- amorphous In-Ga-Zn oxide (In:Ga:Zn = 5:1:6), O atom (bonded to 2 In and 1 Ga at 1.81 to 2.13 Å), defect-free, quenched sample 6: r2SCAN meta-GGA (remark: such values missed their lab check; a learned potential made the glass) ¹⁷O C_Q 4.66 MHz, EFG tensor asymmetry 0.46
- non-crystalline In–Ga–Zn oxide with [In]:[Ga]:[Zn] = 1:1:4, O atom (bonded to 1 Ga and 2 Zn; 3.15 Å from the defect) at an O vacancy with one H 4.2 Å away (charge -1; as H on metal; the missing O was bonded to 1 In and 3 Zn; the metals nearest to the vacant site are Ga at 1.5 Å, In at 1.8 Å, Zn at 2.5 Å, Zn at 2.6 Å and Zn at 3.3 Å): HSE06 on r2SCAN geometries (remark: such values missed their lab check; a learned potential made the glass; metals trap two of the electrons, and in HSE06 such forms are almost never as stable as charge +1) ¹⁷O C_Q 5.04 MHz
- a-GaZnO (Ga:Zn = 2:1), O atom (bonded to 3 Ga; 2.99 Å from the defect) at an O vacancy (charge 0; the missing O was bonded to 2 Ga and 1 Zn; nearest metals Zn at 1.3 Å, Ga at 1.6 Å, Ga at 2.8 Å, Ga at 3.2 Å and Ga at 3.5 Å): r2SCAN meta-GGA (remark: such values missed their lab check; a learned potential made the glass; includes a lasting rearrangement of the glass) ¹⁷O C_Q 5.29 MHz, EFG tensor asymmetry 0.85
- non-crystalline In–Ga–Zn oxide with [In]:[Ga]:[Zn] = 1:4:1, O atom (bonded to 1 In, 1 Ga and 1 Zn; 2.64 Å from the defect) at interstitial H (charge -1; as H on metal; nearest metals Ga at 1.6 Å, Ga at 1.8 Å, Zn at 2.8 Å, Ga at 3.1 Å and In at 3.2 Å): LAK on r2SCAN geometries (remark: such values missed their lab check; a learned potential made the glass; usually not the lowest form at this charge; the sign means little, as η is near 1) ¹⁷O C_Q 4.84 MHz
- a-GaZnO (Ga:Zn = 1:5), O atom (bonded to 4 Zn at 1.87 to 2.02 Å) (the higher in coupling of 2 such), non-defective cell, melt-quench realization 6: r2SCAN meta-GGA (remark: such values missed their lab check; a learned potential made the glass) ¹⁷O C_Q 2.47 MHz, EFG tensor asymmetry 0.38
- a-InGaO (In:Ga = 2:1), O atom (bonded to 2 In and 2 Ga; to 2 In and 1 Ga without the defect; 3.62 Å from the defect) at interstitial H (charge +1; as a hydroxyl; nearest metals Ga at 2.4 Å, In at 2.6 Å, Ga at 2.9 Å, In at 2.9 Å and In at 3.1 Å): LAK on r2SCAN geometries (remark: such values missed their lab check; a learned potential made the glass) ¹⁷O C_Q -3.47 MHz
- a-GaZnO (Ga:Zn = 5:1), O atom (bonded to 3 Ga at 1.80 to 2.12 Å), non-defective cell, melt-quench realization 7: r2SCAN meta-GGA (remark: such values missed their lab check; a learned potential made the glass) ¹⁷O C_Q 4.75 MHz, EFG tensor asymmetry 0.71
- amorphous In-Ga oxide (In:Ga = 3:1), O atom (bonded to 4 In; 3.30 Å from the defect) at an O vacancy (charge 0; the missing O was bonded to 3 In and 1 Ga; nearest metals In at 1.5 Å, In at 2.4 Å, Ga at 2.5 Å, In at 2.6 Å and In at 2.8 Å): HSE06 on r2SCAN geometries (remark: such values missed their lab check; a learned potential made the glass; it may ionize in a larger cell; includes a lasting rearrangement of the glass) ¹⁷O C_Q -1.60 MHz
- a-InZnO (In:Zn = 2:1), O atom (bonded to 2 In and 1 Zn; to 3 In and 1 Zn without the defect; 1.91 Å from the defect) at interstitial H (charge -1; as a hydroxyl; nearest metals Zn at 2.4 Å, In at 2.5 Å, Zn at 2.6 Å, In at 2.8 Å and In at 3.1 Å): r2SCAN meta-GGA (remark: such values missed their lab check; a learned potential made the glass; metals trap two of the electrons, and in HSE06 such forms are almost never as stable as charge +1; includes a lasting rearrangement of the glass) ¹⁷O C_Q 2.46 MHz, EFG tensor asymmetry 0.71
- a-InGaO (In:Ga = 1:2), O atom (bonded to 1 In and 2 Ga; 2.60 Å from the defect) at an O vacancy holding one H (charge -1; as H on metal; the missing O was bonded to 3 Ga; nearest metals Ga at 2.0 Å, Ga at 2.0 Å, Ga at 2.6 Å, In at 3.2 Å and Ga at 3.3 Å): HSE06 on r2SCAN geometries (remark: such values missed their lab check; a learned potential made the glass; metals trap two of the electrons, and in HSE06 such forms are almost never as stable as charge +1) ¹⁷O C_Q 5.20 MHz
- amorphous Ga-Zn oxide (Ga:Zn = 1:2), O atom (bonded to 2 Ga and 1 Zn; 2.78 Å from the defect) at an O vacancy holding two H (charge 0; as two H on metals; the missing O was bonded to 2 Ga and 1 Zn; nearest metals Zn at 1.7 Å, Ga at 2.3 Å, Ga at 2.3 Å, Zn at 3.4 Å and Ga at 3.4 Å): LAK on r2SCAN geometries (remark: such values missed their lab check; a learned potential made the glass) ¹⁷O C_Q 4.57 MHz
- non-crystalline In–Ga–Zn oxide with [In]:[Ga]:[Zn] = 1:3:2, O atom (bonded to 2 Ga and 1 Zn at 1.81 to 1.93 Å), non-defective cell, melt-quench realization 6: HSE06 on r2SCAN geometries (remark: such values missed their lab check; a learned potential made the glass) ¹⁷O C_Q 5.24 MHz
- a-InGaO (In:Ga = 1:1), O atom (bonded to 2 In and 1 Ga; 3.70 Å from the defect) at interstitial H (charge -1; as a hydroxyl; nearest metals Ga at 2.6 Å, In at 2.6 Å, In at 2.6 Å, Ga at 3.1 Å and In at 3.2 Å): r2SCAN meta-GGA (remark: such values missed their lab check; a learned potential made the glass; it may ionize in a larger cell; metals trap two of the electrons, and in HSE06 such forms are almost never as stable as charge +1; includes a lasting rearrangement of the glass) ¹⁷O C_Q 4.45 MHz, EFG tensor asymmetry 0.38
- non-crystalline In–Ga–Zn oxide with [In]:[Ga]:[Zn] = 3:2:1, O atom (bonded to 3 In; 3.22 Å from the defect) at an O vacancy (charge 0; the missing O was bonded to 3 In and 1 Ga; nearest metals In at 1.9 Å, In at 2.1 Å, In at 2.4 Å, Ga at 2.4 Å and Ga at 3.7 Å): HSE06 on r2SCAN geometries (remark: such values missed their lab check; a learned potential made the glass; it may ionize in a larger cell) ¹⁷O C_Q 4.74 MHz
- amorphous In-Zn oxide (In:Zn = 1:2), O atom (bonded to 1 In and 3 Zn at 1.90 to 2.11 Å), defect-free, quenched sample 3: r2SCAN meta-GGA (remark: such values missed their lab check; a learned potential made the glass; the sign means little, as η is near 1) ¹⁷O C_Q -2.57 MHz, EFG tensor asymmetry 0.95
- amorphous InGaZnO4 (cooled at 3 K/ps), O atom (bonded to 2 In and 1 Ga; 3.84 Å from the defect) at an O vacancy (charge +2; the missing O was bonded to 1 Ga and 2 Zn; nearest metals Zn at 2.1 Å, Ga at 2.1 Å, Zn at 2.9 Å, In at 2.9 Å and Ga at 3.1 Å): HSE06 on r2SCAN geometries (remark: such values missed their lab check; a learned potential made the glass; includes a lasting rearrangement of the glass) ¹⁷O C_Q 4.87 MHz
- a-InZnO (In:Zn = 1:5), O atom (of a hydroxyl; neighbours Zn at 2.01 Å (which has 4 O), Zn at 2.06 Å (4 O), In at 2.17 Å (5 O); H at 0.999 Å; 1.0 Å from the defect) at an O vacancy holding two H (charge +2; as one H on metal and a hydroxyl; the missing O was bonded to 4 Zn; nearest metals Zn at 1.9 Å, Zn at 2.0 Å, Zn at 2.2 Å, Zn at 2.4 Å and Zn at 2.7 Å): r2SCAN meta-GGA (remark: such values missed their lab check; a learned potential made the glass) ¹⁷O C_Q -4.83 MHz, EFG tensor asymmetry 0.45
- non-crystalline In–Ga–Zn oxide with [In]:[Ga]:[Zn] = 5:1:3, O atom (bonded to 1 In and 3 Zn; 3.35 Å from the defect) at interstitial H (charge +1; as a hydroxyl; nearest metals In at 2.5 Å, In at 2.6 Å, Zn at 2.6 Å, In at 2.7 Å and Zn at 2.7 Å): LAK on r2SCAN geometries (remark: such values missed their lab check; a learned potential made the glass) ¹⁷O C_Q 2.67 MHz
- non-crystalline In–Ga–Zn oxide with [In]:[Ga]:[Zn] = 3:1:1, O atom (bonded to 3 In and 1 Zn at 1.93 to 2.20 Å), non-defective cell, melt-quench realization 6: r2SCAN meta-GGA (remark: such values missed their lab check; a learned potential made the glass) ¹⁷O C_Q 2.47 MHz, EFG tensor asymmetry 0.21
- amorphous In-Ga-Zn oxide (In:Ga:Zn = 4:1:1), O atom (bonded to 2 In and 1 Zn; 2.99 Å from the defect) at an O vacancy (charge +2; the missing O was bonded to 2 In and 1 Ga; nearest metals In at 2.0 Å, Ga at 2.1 Å, In at 2.7 Å, Zn at 3.1 Å and Ga at 3.1 Å): LAK on r2SCAN geometries (remark: such values missed their lab check; a learned potential made the glass) ¹⁷O C_Q 3.81 MHz
- a-InZnO (In:Zn = 1:3), O atom (bonded to 2 In and 2 Zn; to 1 In and 3 Zn without the defect; 2.84 Å from the defect) at interstitial H (charge -1; as a hydroxyl; nearest metals Zn at 2.5 Å, Zn at 2.6 Å, Zn at 2.7 Å, Zn at 2.7 Å and Zn at 2.8 Å): LAK on r2SCAN geometries (remark: such values missed their lab check; a learned potential made the glass; it may ionize in a larger cell; metals trap two of the electrons, and in HSE06 such forms are almost never as stable as charge +1; includes a lasting rearrangement of the glass) ¹⁷O C_Q -0.56 MHz
- amorphous In-Zn oxide (In:Zn = 1:1), O atom (bonded to 1 In and 3 Zn; 3.68 Å from the defect) at an O vacancy holding one H (charge +1; as H on metal; the missing O was bonded to 1 In and 2 Zn; nearest metals Zn at 1.8 Å, In at 2.1 Å, Zn at 2.4 Å, Zn at 3.4 Å and Zn at 3.5 Å): LAK on r2SCAN geometries (remark: such values missed their lab check; a learned potential made the glass; the structure isn't a minimum in HSE06) ¹⁷O C_Q 3.10 MHz
- amorphous In-Ga-Zn oxide (In:Ga:Zn = 1:1:2), O atom (bonded to 1 In, 1 Ga and 2 Zn; 3.87 Å from the defect) at interstitial H (charge +1; as a hydroxyl; nearest metals Zn at 2.4 Å, Zn at 2.6 Å, Ga at 2.6 Å, In at 2.8 Å and Ga at 2.8 Å): LAK on r2SCAN geometries (remark: such values missed their lab check; a learned potential made the glass) ¹⁷O C_Q 3.11 MHz
- amorphous Ga-Zn oxide (Ga:Zn = 1:1), O atom (bonded to 2 Ga and 1 Zn; 3.64 Å from the defect) at an O vacancy (charge 0; the missing O was bonded to 2 Ga and 1 Zn; nearest metals Ga at 1.5 Å, Ga at 1.7 Å, Ga at 3.5 Å, Ga at 3.6 Å and Zn at 3.6 Å): LAK on r2SCAN geometries (remark: such values missed their lab check; a learned potential made the glass; includes a lasting rearrangement of the glass) ¹⁷O C_Q 5.02 MHz